near-interface H interstitial in SiO2/Si(110), 7.5 Å into the Si from interface 2, bonded to 2 Si at charge +1, bonded to 1 Si at charge -1 | HISS (remark: one site in one model; a metastable level in HSE06; the same calculation in HSE06 missed its lab check) | transition level above valence band of Si (+1/0): 1.23 eV | transition level above valence band of Si (0/-1): 0.89 eV
Si dangling bond (backed by two Si and one O) with P in place of the Si near the interface of HfO2/SiO2 on Si(001), at a depth of 0.6 Å in Si, measured from interface 1 between its upper (001) face and SiO2 | HSE06 (remark: one site in one model; one charge is only metastable; this method missed its lab check) | transition level above valence band of Si (+1/0): -0.35 eV